Relaxed structures from a DFT study of these cases:
- tetrakis(dimethylamido)hafnium adsorbed on a full inhibitor layer of CF3C2H4SH (bound by CF3C2H4SH + OH* → C3H4SF3* + H2O; 3.3 per nm²) on amorphous HfO2 with 6.7 OH per nm²
- the reaction Hf(NMe2)4 → HfC8H24N4(H)* (in which the surface's O-H bond parts, with what it took from the surface in brackets; Hf(NMe2)4 = tetrakis(dimethylamido)hafnium) at a full inhibitor layer of CF3C2H4SH (bound by CF3C2H4SH + OH* → C3H4SF3* + H2O; 3.3 per nm²) on amorphous HfO2 with 6.7 OH per nm²
- the reaction O-H* + Hf(NMe2)4 → O-Hf(NMe2)3* + HNMe2 (Hf(NMe2)4 = tetrakis(dimethylamido)hafnium) at a full inhibitor layer of CF3C2H4SH (bound by CF3C2H4SH + OH* → C3H4SF3* + H2O; 3.3 per nm²) on amorphous HfO2 with 6.7 OH per nm²
- the reaction [C3H4F3S]* + Hf(NMe2)4 → NMe2* + [C3H4F3S]Hf(NMe2)3 (Hf(NMe2)4 = tetrakis(dimethylamido)hafnium) at a full inhibitor layer of CF3C2H4SH (bound by CF3C2H4SH + OH* → C3H4SF3* + H2O; 3.3 per nm²) on amorphous HfO2 with 6.7 OH per nm²
- tetrakis(dimethylamido)hafnium adsorbed on a full inhibitor layer of CF3C2H4SH (bound by CF3C2H4SH + OH* → C3H4SF3* + H2O; 3.3 per nm²), less one molecule per cell, on amorphous HfO2 with 6.7 OH per nm²
- the reaction O-H* + Hf(NMe2)4 → O-Hf(NMe2)3* + HNMe2 (Hf(NMe2)4 = tetrakis(dimethylamido)hafnium) at a full inhibitor layer of CF3C2H4SH (bound by CF3C2H4SH + OH* → C3H4SF3* + H2O; 3.3 per nm²), less one molecule per cell, on amorphous HfO2 with 6.7 OH per nm²
- the reaction [C3H4F3S]* + Hf(NMe2)4 → NMe2* + [C3H4F3S]Hf(NMe2)3* (Hf(NMe2)4 = tetrakis(dimethylamido)hafnium) at a full inhibitor layer of CF3C2H4SH (bound by CF3C2H4SH + OH* → C3H4SF3* + H2O; 3.3 per nm²), less one molecule per cell, on amorphous HfO2 with 6.7 OH per nm²
- the reaction Hf(NMe2)4 → HfC8H24N4(H)* (in which the surface's O-H bond parts, with what it took from the surface in brackets; Hf(NMe2)4 = tetrakis(dimethylamido)hafnium) at a full inhibitor layer of CF3C2H4SH (bound by CF3C2H4SH + OH* → C3H4SF3* + H2O; 3.3 per nm²), less one molecule per cell, on amorphous HfO2 with 6.7 OH per nm²

They can include metastable forms and reference structures, such as a clean host or a free molecule. Learned potentials proposed many of the starting structures, and made any amorphous part.

A slab (C18F12H43Hf29N3O59S4), relaxed in r2SCAN+rVV10 with the first 49 atoms held:
168
Lattice="11.0452 0 0 -0.3012 10.8186 0 0 0 32.5" pbc="T T F"
H 3.936 6.808 6
O 4.147 7.473 6.655
H 0.503 1.544 7.021
H 2.618 3.776 7.005
O 1.034 0.885 7.479
O 1.971 3.436 7.627
H 6.892 8.544 7.691
O 1.544 9.102 7.869
O 9.528 8.735 8.066
Hf 3.057 7.979 8.209
H 4.377 10.627 8.22
O 2.018 6.307 8.3
O 4.565 9.685 8.312
O 6.901 8.257 8.61
Hf -0.088 9.996 8.559
O 10.165 4.413 8.75
Hf 2.333 1.742 8.914
O 4.261 1.958 8.916
Hf 1.026 4.792 8.981
H 6.879 6.044 8.958
O 9.872 0.572 9.287
O 6.962 5.309 9.578
O 7.571 2.533 9.751
Hf 8.725 8.243 9.782
O 1.72 0.124 9.932
Hf 5.617 9.168 10.042
O 1.548 3.061 10.13
Hf 8.717 4.309 10.109
O 3.958 7.954 10.117
Hf 5.618 2.347 10.356
O 9.403 6.454 10.389
O 10.53 9.066 10.431
O 5.564 0.263 10.567
Hf 8.797 1.012 10.78
O 7.66 9.826 10.836
O 0.983 5.385 10.872
O 5.046 4.194 10.951
O 6.887 7.56 10.973
O 9.74 2.813 11.216
Hf 6.206 5.764 11.69
O 1.466 8.172 11.661
Hf 0.733 10.249 11.7
Hf -0.152 6.857 11.828
Hf 0.517 3.438 11.92
O 7.726 4.499 11.956
O 4.279 2.079 12.061
O 6.846 1.814 12.203
Hf 3.387 7.977 12.179
O 5.192 9.052 12.168
O 10.009 0.199 12.239
O 1.043 1.513 12.368
O 4.186 6.143 12.377
O 10.269 5.05 12.58
O 2.81 10.177 12.577
Hf 5.133 0.302 12.685
Hf 4.063 3.947 12.811
O 9.394 8.13 12.803
Hf 7.372 8.698 12.753
O 2.064 4.17 13.173
O 6.804 6.851 13.416
O 6.682 10.454 13.527
Hf 7.431 3.17 13.578
O 5.794 4.345 13.626
O 0.454 9.932 13.728
O 0.379 6.863 13.915
Hf 10.799 1.085 13.993
O -0.033 3.18 14.139
O 8.858 1.758 14.259
O 3.019 8.082 14.277
O 4.427 0.154 14.624
O 3.761 2.783 14.61
Hf 10.246 5.164 14.564
Hf 2.254 10.096 14.742
O 8.277 4.735 14.771
Hf 10.138 8.593 14.757
O 7.865 8.7 14.933
Hf 1.89 3.406 15.023
O 1.552 1.274 15.121
O 6.532 1.928 15.061
Hf 7.931 0.186 15.156
Hf 7.439 6.592 15.301
O 9.601 10.517 15.331
Hf 1.895 6.82 15.438
H 4.869 7.396 15.368
O 3.202 5.177 15.523
O 9.473 6.827 15.608
O 0.75 5.007 15.84
O 0.905 8.613 15.835
O 5.451 6.88 15.949
Hf 4.804 1.765 16.001
H 7.906 3.381 16.845
F 10.226 2.412 16.882
O 4.679 3.387 17.1
Hf 4.383 5.371 17.191
O 2.924 7.09 17.19
S 3.035 10.594 17.228
H 0.984 0.294 17.302
S 6.789 0.504 17.388
H 9.859 4.939 17.566
S 7.053 5.481 17.646
H 3.129 7.953 17.571
C 7.95 3.911 17.795
C 1.721 0.051 18.067
C 10.238 2.954 18.134
C 9.391 4.189 18.209
H 1.19 8.737 18.153
F 9.787 9.726 18.242
F 0.495 3.201 18.41
H 2.604 3.783 18.399
H 7.436 3.308 18.543
H 6.946 9.227 18.515
O 2.938 4.666 18.599
H 1.829 0.903 18.74
C 1.047 9.594 18.811
C 6.462 10.162 18.794
F 9.841 1.989 18.974
H 5.413 9.961 19.018
H 9.441 4.569 19.232
C 10.663 9.514 19.259
S 4.937 6.578 19.55
H 8.518 0.217 19.684
H 3.923 0.66 19.746
H 4.979 2.067 19.685
H 1.659 9.467 19.703
F 10.385 8.295 19.756
H 3.695 8.614 19.781
C 7.482 0.027 19.949
H 0.826 5.318 19.946
H 2.611 7.235 20
H 7.015 0.986 20.182
C 3.601 7.628 20.246
F 10.362 10.411 20.22
C 4.227 1.559 20.302
N 3.107 2.444 20.559
Hf 3.549 4.44 20.647
H 1.72 0.866 20.826
C 0.69 5.31 21.031
F 7.635 8.791 21.045
H 4.71 1.217 21.228
H 6.665 5.539 21.226
C 7.185 10.046 21.22
C 2.042 1.798 21.302
H -0.06 4.54 21.274
H 0.272 6.28 21.326
H 1.174 2.455 21.371
N 1.95 5.052 21.708
C 3.788 7.742 21.755
F 5.941 9.95 21.75
H 7.222 4.047 22.023
N 5.128 4.305 21.955
C 6.467 4.849 22.044
H 4.79 8.093 21.994
F 2.998 9.96 21.957
F 1.526 8.381 22.094
H 3.652 6.775 22.238
F 7.958 10.626 22.156
H 2.346 1.526 22.325
C 2.813 8.691 22.384
H 3.928 2.906 23.004
H 6.613 5.392 22.99
H 5.666 2.585 23.082
C 4.91 3.384 23.064
C 1.793 5.115 23.148
H 1.09 4.35 23.506
H 1.401 6.092 23.463
H 2.748 4.955 23.651
F 2.921 8.707 23.724
H 4.969 3.904 24.031

A slab (C20F12H50Hf29N4O59S4), relaxed in r2SCAN+rVV10 with the first 49 atoms held:
178
Lattice="11.0452 0 0 -0.3012 10.8186 0 0 0 32.5" pbc="T T F"
H 3.936 6.808 6
O 4.147 7.473 6.655
H 0.503 1.544 7.021
H 2.618 3.776 7.005
O 1.034 0.885 7.479
O 1.971 3.436 7.627
H 6.892 8.544 7.691
O 1.544 9.102 7.869
O 9.528 8.735 8.066
Hf 3.057 7.979 8.209
H 4.377 10.627 8.22
O 2.018 6.307 8.3
O 4.565 9.685 8.312
O 6.901 8.257 8.61
Hf -0.088 9.996 8.559
O 10.165 4.413 8.75
Hf 2.333 1.742 8.914
O 4.261 1.958 8.916
Hf 1.026 4.792 8.981
H 6.879 6.044 8.958
O 9.872 0.572 9.287
O 6.962 5.309 9.578
O 7.571 2.533 9.751
Hf 8.725 8.243 9.782
O 1.72 0.124 9.932
Hf 5.617 9.168 10.042
O 1.548 3.061 10.13
Hf 8.717 4.309 10.109
O 3.958 7.954 10.117
Hf 5.618 2.347 10.356
O 9.403 6.454 10.389
O 10.53 9.066 10.431
O 5.564 0.263 10.567
Hf 8.797 1.012 10.78
O 7.66 9.826 10.836
O 0.983 5.385 10.872
O 5.046 4.194 10.951
O 6.887 7.56 10.973
O 9.74 2.813 11.216
Hf 6.206 5.764 11.69
O 1.466 8.172 11.661
Hf 0.733 10.249 11.7
Hf -0.152 6.857 11.828
Hf 0.517 3.438 11.92
O 7.726 4.499 11.956
O 4.279 2.079 12.061
O 6.846 1.814 12.203
Hf 3.387 7.977 12.179
O 5.192 9.052 12.168
O 10.022 0.195 12.226
O 1.043 1.517 12.362
O 4.179 6.141 12.371
O 10.273 5.051 12.586
O 2.812 10.18 12.578
Hf 5.145 0.303 12.677
Hf 4.063 3.944 12.817
O 9.391 8.126 12.809
Hf 7.369 8.694 12.759
O 2.066 4.158 13.19
O 6.786 6.851 13.416
O 6.692 10.455 13.52
Hf 7.447 3.178 13.565
O 5.798 4.343 13.619
O 0.459 9.927 13.728
O 0.378 6.864 13.923
Hf 10.804 1.084 13.988
O 8.871 1.765 14.222
O -0.029 3.184 14.16
O 3.025 8.084 14.283
O 4.455 0.154 14.609
O 3.773 2.79 14.64
Hf 10.243 5.168 14.573
Hf 2.266 10.113 14.731
O 8.272 4.747 14.763
Hf 10.132 8.59 14.762
O 7.843 8.688 14.941
Hf 7.926 0.212 15.147
O 1.559 1.272 15.1
O 6.577 1.945 15.06
Hf 1.893 3.408 15.054
Hf 7.409 6.591 15.306
O 9.593 10.511 15.311
Hf 1.892 6.831 15.438
H 4.816 7.328 15.351
O 3.199 5.173 15.536
O 9.459 6.83 15.615
O 0.908 8.616 15.845
O 0.744 5.016 15.858
Hf 4.849 1.764 15.99
O 5.401 6.843 15.956
H 7.768 3.422 16.659
F 10.002 2.197 16.847
O 4.8 3.352 17.145
H 1.06 0.493 17.249
H 5.993 8.787 17.235
S 3.07 10.682 17.184
Hf 4.312 5.303 17.253
O 2.842 7.003 17.251
S 6.797 0.324 17.416
H 9.783 4.787 17.426
C 7.826 3.871 17.646
S 6.989 5.471 17.634
H 2.906 7.778 17.816
C 1.8 0.258 18.013
C 10.009 2.792 18.084
C 9.26 4.082 18.076
H 1.046 8.998 18.138
C 6.112 9.471 18.074
H 7.302 3.225 18.345
H 1.922 4.843 18.252
F 0.267 2.95 18.396
O 2.746 4.369 18.413
F 9.86 10.238 18.416
H 0.532 5.585 18.51
H 5.132 9.573 18.533
H 1.933 1.137 18.642
H 8.117 8.835 18.644
C 1.09 9.856 18.812
F 9.476 1.921 18.935
H 4.386 2.794 18.998
H 9.304 4.488 19.087
H 0.756 7.225 19.099
C 7.112 8.895 19.058
H 6.779 7.878 19.291
C 0.482 6.209 19.407
C -0.274 10.02 19.399
H 1.787 9.655 19.623
H 4.644 0.622 19.704
S 4.711 6.348 19.727
H 10.463 6.258 19.681
H 4.042 8.67 19.873
H 6.481 2.198 19.97
N 4.419 2.709 20.018
H 6.131 3.951 20.097
H 2.644 7.576 20.076
F 10.355 8.931 20.072
F 11.015 0.234 20.252
H 3.03 1.128 20.288
C 3.686 7.749 20.339
F 7.836 10.794 20.316
C 4.1 1.308 20.358
C 5.822 2.954 20.41
C 7.193 9.613 20.378
N 1.278 5.717 20.504
Hf 2.805 4.331 20.722
H 10.738 3.864 20.816
F 5.96 9.883 20.876
H 10.564 2.173 21.319
F 7.823 8.864 21.3
H 4.407 1.116 21.382
H 5.902 2.89 21.494
N 1.468 2.989 21.526
C 0.019 3.121 21.541
C 0.757 6.297 21.738
H 0.785 7.393 21.717
F 2.041 9.405 21.842
H 10.752 6.012 21.899
C 3.832 7.815 21.856
H 5.674 5.227 21.991
H 1.56 0.949 22.119
H 4.884 7.877 22.136
H 3.435 6.892 22.279
C 1.838 1.947 22.474
H 10.714 3.439 22.536
C 3.128 8.966 22.531
N 3.724 4.638 22.562
H 1.326 5.967 22.607
H 2.909 1.954 22.679
F 3.92 10.045 22.697
C 5.096 4.996 22.883
H 1.323 2.097 23.434
H 5.599 4.185 23.432
H 5.134 5.878 23.54
H 1.969 4.223 23.672
C 3.004 4.523 23.824
F 2.69 8.625 23.758
H 3.006 5.485 24.362
H 3.477 3.788 24.491

A slab (C12F12H26Hf28O59S4), relaxed in r2SCAN+rVV10 with the first 49 atoms held:
141
Lattice="11.0452 0 0 -0.3012 10.8186 0 0 0 30" pbc="T T F"
H 3.936 6.808 6
O 4.147 7.473 6.655
H 0.503 1.544 7.021
H 2.618 3.776 7.005
O 1.034 0.885 7.479
O 1.971 3.436 7.627
H 6.892 8.544 7.691
O 1.544 9.102 7.87
O 9.528 8.735 8.066
Hf 3.057 7.979 8.209
H 4.377 10.627 8.22
O 2.018 6.307 8.3
O 4.565 9.685 8.312
O 6.901 8.257 8.61
Hf -0.088 9.996 8.559
O 10.165 4.413 8.75
Hf 2.333 1.742 8.914
O 4.261 1.958 8.916
Hf 1.026 4.792 8.981
H 6.879 6.044 8.958
O 9.872 0.572 9.287
O 6.962 5.309 9.578
O 7.571 2.533 9.751
Hf 8.725 8.243 9.782
O 1.72 0.124 9.932
Hf 5.617 9.168 10.042
O 1.548 3.061 10.13
Hf 8.717 4.309 10.109
O 3.958 7.954 10.117
Hf 5.618 2.347 10.356
O 9.403 6.454 10.389
O 10.53 9.066 10.431
O 5.564 0.263 10.567
Hf 8.797 1.012 10.78
O 7.66 9.826 10.836
O 0.983 5.385 10.872
O 5.046 4.194 10.951
O 6.887 7.56 10.973
O 9.74 2.813 11.216
Hf 6.206 5.764 11.69
O 1.466 8.172 11.661
Hf 0.733 10.249 11.7
Hf -0.152 6.857 11.828
Hf 0.517 3.438 11.92
O 7.726 4.499 11.956
O 4.279 2.079 12.061
O 6.846 1.814 12.203
Hf 3.387 7.977 12.179
O 5.192 9.052 12.168
O 9.968 0.187 12.261
O 1.007 1.496 12.355
O 4.178 6.15 12.359
O 10.277 5.033 12.606
O 2.803 10.186 12.589
Hf 5.127 0.314 12.679
Hf 7.376 8.719 12.736
Hf 4.023 3.962 12.802
O 9.395 8.115 12.797
O 2.042 4.135 13.186
O 6.818 6.872 13.395
O 6.656 10.449 13.548
Hf 7.38 3.185 13.595
O 5.774 4.393 13.617
O 0.426 9.89 13.709
O 0.399 6.846 13.904
Hf 10.778 1.073 13.991
O -0.019 3.142 14.238
O 8.84 1.802 14.272
O 3.04 8.069 14.263
O 3.788 2.772 14.536
O 4.417 0.163 14.644
Hf 10.282 5.115 14.587
Hf 10.133 8.608 14.74
Hf 2.222 10.091 14.739
O 8.279 4.739 14.818
O 7.901 8.698 14.915
O 1.575 1.157 15.054
O 6.467 1.943 15.067
Hf 1.927 3.315 15.149
Hf 7.888 0.266 15.152
H 4.901 7.547 15.193
Hf 7.508 6.658 15.259
O 9.575 10.533 15.34
O 3.296 5.212 15.431
Hf 1.887 6.829 15.406
O 9.522 6.824 15.601
O 0.825 5.035 15.847
O 5.486 7.099 15.831
O 0.912 8.594 15.832
Hf 4.621 1.711 15.999
H 6.275 3.583 16.711
O 5.32 3.606 16.837
O 2.865 2.656 16.93
Hf 4.519 5.556 16.918
F 10.231 2.904 17.104
H 7.965 3.828 17.157
O 3.043 7.109 17.151
S 3.113 10.388 17.217
S 6.771 0.475 17.404
H 3.155 8.03 17.456
H 2.95 3.196 17.747
S 7.066 5.984 17.745
H 9.896 5.394 17.784
H 7.195 9.039 17.751
H 0.813 10.144 17.801
H 1.688 0.987 18.054
C 7.967 4.43 18.07
H 5.498 9.24 18.181
C 1.621 10.753 18.207
C 6.491 9.683 18.277
C 10.2 3.398 18.385
C 9.417 4.68 18.459
F 0.435 3.566 18.753
H 7.433 3.89 18.851
F 9.673 2.429 19.144
S 3.699 4.753 19.148
H 1.619 5.97 19.071
H 9.501 5.069 19.473
C 6.912 9.791 19.737
C 1.863 10.439 19.676
C 2.435 5.903 19.789
H 2.039 9.373 19.834
H 2.885 6.891 19.89
H 7.734 10.497 19.866
H 3.034 0.158 20.056
H 7.25 8.814 20.091
F 10.581 10.265 20.113
F 5.538 0.566 20.292
C 0.993 0.015 20.535
F 0.795 1.351 20.525
F 4.78 9.294 20.627
C 5.786 10.204 20.644
F 10.86 6.469 20.865
H 1.472 4.43 21.057
C 1.925 5.42 21.138
C 0.888 6.357 21.694
F 0.865 10.472 21.814
H 2.736 5.361 21.865
F 1.368 7.606 21.861
F 6.192 10.317 21.917
F 0.419 5.945 22.88

A slab (C20F12H50Hf29N4O59S4), relaxed in r2SCAN+rVV10 with the first 49 atoms held:
178
Lattice="11.0452 0 0 -0.3012 10.8186 0 0 0 32.5" pbc="T T F"
H 3.936 6.808 6
O 4.147 7.473 6.655
H 0.503 1.544 7.021
H 2.618 3.776 7.005
O 1.034 0.885 7.479
O 1.971 3.436 7.627
H 6.892 8.544 7.691
O 1.544 9.102 7.869
O 9.528 8.735 8.066
Hf 3.057 7.979 8.209
H 4.377 10.627 8.22
O 2.018 6.307 8.3
O 4.565 9.685 8.312
O 6.901 8.257 8.61
Hf -0.088 9.996 8.559
O 10.165 4.413 8.75
Hf 2.333 1.742 8.914
O 4.261 1.958 8.916
Hf 1.026 4.792 8.981
H 6.879 6.044 8.958
O 9.872 0.572 9.287
O 6.962 5.309 9.578
O 7.571 2.533 9.751
Hf 8.725 8.243 9.782
O 1.72 0.124 9.932
Hf 5.617 9.168 10.042
O 1.548 3.061 10.13
Hf 8.717 4.309 10.109
O 3.958 7.954 10.117
Hf 5.618 2.347 10.356
O 9.403 6.454 10.389
O 10.53 9.066 10.431
O 5.564 0.263 10.567
Hf 8.797 1.012 10.78
O 7.66 9.826 10.836
O 0.983 5.385 10.872
O 5.046 4.194 10.951
O 6.887 7.56 10.973
O 9.74 2.813 11.216
Hf 6.206 5.764 11.69
O 1.466 8.172 11.661
Hf 0.733 10.249 11.7
Hf -0.152 6.857 11.828
Hf 0.517 3.438 11.92
O 7.726 4.499 11.956
O 4.279 2.079 12.061
O 6.846 1.814 12.203
Hf 3.387 7.977 12.179
O 5.192 9.052 12.168
O 9.968 0.178 12.255
O 1.007 1.489 12.345
O 4.182 6.152 12.363
O 10.277 5.04 12.593
O 2.808 10.186 12.594
Hf 5.125 0.317 12.699
Hf 7.377 8.716 12.74
Hf 4.026 3.961 12.801
O 9.392 8.113 12.808
O 2.05 4.136 13.169
O 6.823 6.866 13.394
Hf 7.381 3.187 13.592
O 5.776 4.393 13.618
O 6.663 10.447 13.556
O 0.429 9.879 13.71
O 0.402 6.848 13.909
Hf 10.771 1.061 13.976
O -0.023 3.142 14.192
O 8.838 1.796 14.265
O 3.044 8.062 14.267
O 3.799 2.802 14.568
Hf 10.292 5.128 14.573
O 4.42 0.201 14.651
Hf 2.25 10.121 14.728
O 8.295 4.748 14.772
Hf 10.136 8.601 14.751
O 7.882 8.675 14.935
O 1.567 1.147 15.02
O 6.483 1.959 15.085
Hf 1.905 3.3 15.127
Hf 7.876 0.28 15.159
H 4.884 7.362 15.162
Hf 7.5 6.632 15.255
O 9.56 10.525 15.333
O 3.275 5.193 15.448
Hf 1.898 6.837 15.414
O 9.523 6.816 15.614
O 5.474 6.941 15.814
O 0.91 8.591 15.849
O 0.815 5.021 15.852
Hf 4.673 1.841 16.065
H 7.905 3.778 16.746
F 10.217 2.65 16.81
O 2.665 2.59 16.933
Hf 4.505 5.414 16.946
O 5.112 3.559 17.075
O 3.053 7.098 17.163
S 3.153 10.406 17.218
H 3.21 8.025 17.42
H 6.234 8.863 17.405
S 6.833 0.436 17.483
H 2.764 3.18 17.697
H 9.907 5.094 17.705
H 0.853 10.059 17.723
C 7.935 4.174 17.757
S 7.085 5.791 17.753
H 1.665 0.903 18.087
C 10.127 3.038 18.112
C 6.351 9.584 18.215
C 1.632 10.669 18.183
C 9.362 4.321 18.255
H 7.374 3.487 18.378
F 0.348 3.154 18.562
H 8.468 9.25 18.617
H 1.379 6.224 18.677
F 9.564 2.019 18.772
H 5.409 9.591 18.764
C 7.499 9.142 19.11
S 3.245 4.839 19.234
H 5.609 3.472 19.307
H 9.377 4.598 19.311
H 7.373 8.079 19.329
H 5.341 1.105 19.616
C 1.903 6.025 19.609
C 1.832 10.265 19.635
H 3.85 2.062 19.734
H 2.125 9.215 19.713
F 10.248 6.874 19.865
H 7.469 2.172 19.965
H 2.364 6.951 19.955
F 10.638 9.628 19.974
H 2.91 0.041 20.119
C 4.812 1.858 20.204
H 4.68 7.803 20.207
N 5.593 3.116 20.268
H 0.519 4.528 20.311
F 8.577 0.184 20.389
F 0.4 0.871 20.397
H 5.797 6.448 20.363
C 7.593 9.849 20.441
C 0.572 10.428 20.436
C 6.986 2.834 20.682
C 0.952 5.465 20.655
H 7.539 3.77 20.768
C 5.206 7.172 20.946
H 2.092 2.6 21.05
C -0.178 6.405 20.97
F 6.368 10.162 20.951
H 4.656 1.472 21.215
F 8.199 9.077 21.365
H 5.916 7.808 21.487
H 1.468 5.266 21.598
H 6.976 2.348 21.654
Hf 4.42 4.506 21.715
F 9.914 5.786 21.711
F 0.235 7.472 21.676
F 0.761 10.128 21.739
N 4.298 6.504 21.846
C 1.977 2.661 22.133
H 2.994 8.136 22.171
H 0.932 2.943 22.326
H 2.12 1.655 22.553
N 2.902 3.618 22.705
C 3.599 7.405 22.729
H 6.669 6.202 23.107
N 5.817 4.282 23.189
H 7.83 4.902 23.424
H 2.923 6.851 23.384
H 4.299 7.973 23.36
H 5.245 2.294 23.602
C 6.804 5.25 23.621
H 6.98 2.613 23.811
C 5.973 3.044 23.927
C 2.658 3.809 24.123
H 1.661 4.239 24.302
H 3.403 4.479 24.554
H 2.704 2.855 24.667
H 6.732 5.436 24.703
H 5.823 3.205 25.005

A slab (C12F12H26Hf28O59S4), relaxed in r2SCAN+rVV10 with the first 49 atoms held:
141
Lattice="11.0452 0 0 -0.3012 10.8186 0 0 0 30" pbc="T T F"
H 3.936 6.808 6
O 4.147 7.473 6.655
H 0.503 1.544 7.021
H 2.618 3.776 7.005
O 1.034 0.885 7.479
O 1.971 3.436 7.627
H 6.892 8.544 7.691
O 1.544 9.102 7.87
O 9.528 8.735 8.066
Hf 3.057 7.979 8.209
H 4.377 10.627 8.22
O 2.018 6.307 8.3
O 4.565 9.685 8.312
O 6.901 8.257 8.61
Hf -0.088 9.996 8.559
O 10.165 4.413 8.75
Hf 2.333 1.742 8.914
O 4.261 1.958 8.916
Hf 1.026 4.792 8.981
H 6.879 6.044 8.958
O 9.872 0.572 9.287
O 6.962 5.309 9.578
O 7.571 2.533 9.751
Hf 8.725 8.243 9.782
O 1.72 0.124 9.932
Hf 5.617 9.168 10.042
O 1.548 3.061 10.13
Hf 8.717 4.309 10.109
O 3.958 7.954 10.117
Hf 5.618 2.347 10.356
O 9.403 6.454 10.389
O 10.53 9.066 10.431
O 5.564 0.263 10.567
Hf 8.797 1.012 10.78
O 7.66 9.826 10.836
O 0.983 5.385 10.872
O 5.046 4.194 10.951
O 6.887 7.56 10.973
O 9.74 2.813 11.216
Hf 6.206 5.764 11.69
O 1.466 8.172 11.661
Hf 0.733 10.249 11.7
Hf -0.152 6.857 11.828
Hf 0.517 3.438 11.92
O 7.726 4.499 11.956
O 4.279 2.079 12.061
O 6.846 1.814 12.203
Hf 3.387 7.977 12.179
O 5.192 9.052 12.168
O 9.97 0.186 12.256
O 1.007 1.496 12.352
O 4.175 6.151 12.357
O 10.276 5.034 12.603
O 2.802 10.187 12.591
Hf 5.132 0.316 12.682
Hf 7.376 8.714 12.74
Hf 4.021 3.963 12.799
O 9.393 8.114 12.801
O 2.04 4.143 13.187
O 6.815 6.87 13.402
Hf 7.373 3.186 13.601
O 5.77 4.397 13.613
O 6.66 10.448 13.55
O 0.423 9.886 13.707
O 0.4 6.844 13.903
Hf 10.773 1.071 13.986
O -0.023 3.14 14.234
O 8.834 1.797 14.275
O 3.044 8.068 14.26
O 3.787 2.777 14.533
O 4.418 0.155 14.646
Hf 10.283 5.117 14.583
Hf 10.13 8.607 14.745
Hf 2.222 10.085 14.733
O 8.282 4.739 14.812
O 7.898 8.696 14.919
O 1.57 1.15 15.042
O 6.456 1.941 15.058
Hf 1.923 3.307 15.146
Hf 7.882 0.265 15.159
H 4.915 7.561 15.23
Hf 7.507 6.654 15.269
O 9.57 10.534 15.331
O 3.306 5.21 15.448
Hf 1.898 6.822 15.396
O 9.524 6.822 15.605
O 0.825 5.029 15.848
O 0.915 8.589 15.826
O 5.498 7.102 15.863
Hf 4.611 1.711 15.999
O 2.83 2.635 16.92
O 5.283 3.59 16.885
H 6.244 3.553 16.923
Hf 4.511 5.554 16.948
F 10.225 2.781 17.118
H 7.975 3.784 17.112
O 3.052 7.132 17.129
S 3.087 10.414 17.226
H 1.114 0.341 17.436
S 6.747 0.523 17.419
H 3.185 8.038 17.461
H 2.925 3.208 17.718
S 7.082 5.934 17.749
H 9.935 5.276 17.773
H 5.676 9.094 17.767
C 7.976 4.366 18.04
H 1.03 8.702 18.164
C 1.55 10.792 18.151
C 6.316 9.767 18.338
C 10.178 3.271 18.396
C 9.429 4.58 18.447
H 7.316 9.336 18.404
F 9.815 9.937 18.385
F 0.407 3.396 18.799
H 7.438 3.814 18.812
H 1.347 5.704 18.836
H 2.072 0.776 18.854
C 1.056 9.538 18.864
F 9.608 2.32 19.146
S 3.536 4.758 19.114
C 10.7 9.685 19.384
H 9.503 4.976 19.462
H 2.457 6.874 19.539
C 2.13 5.838 19.581
F 4.572 7.955 19.714
H 1.697 9.274 19.709
C 5.739 10.011 19.722
H 4.797 10.559 19.651
F 10.281 8.552 19.988
H 6.427 10.588 20.343
F 10.57 10.684 20.274
C 5.447 8.716 20.431
F 6.548 7.969 20.612
C 1.585 5.52 20.969
H 0.543 5.844 21.041
H 1.624 4.452 21.187
F 4.891 8.919 21.632
F 2.191 7.598 21.911
F 3.63 5.989 22.091
C 2.315 6.256 22.061
F 1.814 5.951 23.273
